Computed values

| crystal | system | method | remark | XPS chemical shift ΔE$_b$ of the Ga 2p level relative to its mean in the defect-free film [eV] |
|---|---|---|---|---|
| a-Ga-Zn-O (cation ratio Ga:Zn = 5:1) | Ga atom (with a share of the trapped electrons; neighbours O at 1.90, 1.91 and 1.91 Å; nearest metal Ga at 2.47 Å; 1.51 Å from the defect) at an O vacancy with one H 2.8 Å away (charge -1; as H on metal; the missing O was bonded to 3 Ga; the metals nearest to the vacant site are Ga at 1.5 Å, Ga at 1.6 Å, Ga at 2.3 Å, Ga at 2.9 Å and Ga at 3.1 Å) | HSE06 ΔSCF on r²SCAN geometries | not checked against measurements; a learned potential made the glass; metals trap two of the electrons; without the cell's charged background, about 0.2 eV higher per unit of positive charge | -0.77 |